DFT results

monoclinic HfO₂, substitutional Ta impurity at the Hf site neighboring a substitutional Y impurity at the Hf site, charge -1, spin 1/2, about C1 symmetry, nucleus: Hf with 7 O at 2.01 to 2.28 Å, 3.4 Å from the atom with the most spin / PBEsol on HSE06 geometries / net spin on the atom (in its Voronoi cell): 0.017 electrons
4H-SiC in P6₃mc, substitutional B impurity at the C site neighboring a substitutional Ge impurity at the Si site, 4H polytype, charge 0, spin 1/2, on the hexagonal site of Si and the quasi-cubic site of C, about C1 symmetry, nucleus: Si with 3 C at 1.89 to 1.90 Å and 1 B at 1.91 Å, 1.91 Å from the atom with the most spin, mean of 2 alike / HSE06 hybrid DFT / net spin on the atom (in its Voronoi cell): 0.002 electrons / net s spin on the atom (in its PAW sphere): -0.002 electrons / net p spin on the atom (in its PAW sphere): -0.005 electrons / net d spin on the atom (in its PAW sphere): 0.006 electrons
HfZrO₄ in Pc, substitutional La impurity at the Zr site neighboring a substitutional W impurity at the Hf site, polar orthorhombic phase, Hf and Zr in alternate (001) planes, charge -1, spin 1, about C1 symmetry, nucleus: Hf with 7 O at 2.05 to 2.24 Å, 3.5 Å from the atom with the most spin / DD-PBE0 on HSE06 geometries / net spin on the atom (in its Voronoi cell): 0.003 electrons
Si, N substitutional neighboring a S substitutional, charge 0, spin 1/2, about C3v symmetry, nucleus: Si with 4 Si at 2.35 to 2.38 Å, 3.8 Å from the atom with the most spin, mean of 6 alike / HSE06 hybrid DFT (remark: the cell is far too small for this state; sensitive to the k-mesh) / net spin on the atom (in its Voronoi cell): 0.011 electrons / net s spin on the atom (in its PAW sphere): 0.002 electrons / net p spin on the atom (in its PAW sphere): 0.001 electrons / net d spin on the atom (in its PAW sphere): 0.001 electrons
monoclinic ZrO₂ in P2₁/c, substitutional Cl impurity at the O site neighboring a substitutional La impurity at the Zr site, charge -1, spin 1/2, on the O site with 3 Zr at a mean 2.09 Å, about C1 symmetry, nucleus: Zr with 6 O at 2.05 to 2.30 Å and 1 Cl at 2.49 Å, with the most spin / DD-PBE0 on HSE06 geometries / net spin on the atom (in its Voronoi cell): 0.388 electrons
Ge, Bi–vacancy pair (E center), at the measured lattice, charge -2, spin 1/2, about Cs symmetry, nucleus: Ge with 4 Ge at 2.45 to 2.46 Å, 4.26 Å from the atom with the most spin, mean of 2 alike / PBEsol on HSE06 geometries (remark: probably depends on the cell's size; sensitive to the k-mesh) / net spin on the atom (in its Voronoi cell): 0.016 electrons